Calculated properties

## praseodymium manganese oxide PrMnO4 in I41/amd, (310) slab
DFT (r2SCAN) results
surface energy: 0.70 J/m2

## intermetallic LiPtZn3 in P213, (100) slab
DFT (r2SCAN) results
surface energy: 1.04 J/m2